Computed values

| Compound | Space group | System | Theory | Remark | Formation energy E_f [eV] |
|---|---|---|---|---|---|
| SrZn2Al6 | P4/mmm | neutral Sr-on-Al antisite (site 1 of 3), 36-atom cell, from the pure elements | SevenNet-0 (machine-learned potential) | - | 0.45 |
| orthorhombic VW3N4 | Pmm2, No. 25 | point defect Vac_N× (next to 2 V and 4 W), 32-atom cell, from the pure elements | PET-OMat-S (machine-learned potential) | - | 1.25 |
| Zr3Pt4Sb4 | I-42m | neutral Zr vacancy (site 2 of 2), 33-atom cell, from the pure elements | rev-vdW-DF2 | doubtful: it includes the strain energy of another functional's geometry | 4.10 |
| La6IrO12 | R-3 | neutral O vacancy (next to 4 La), 38-atom cell, from the pure elements | MACE-MPA-0+D3(BJ) (machine-learned potential) | - | 2.47 |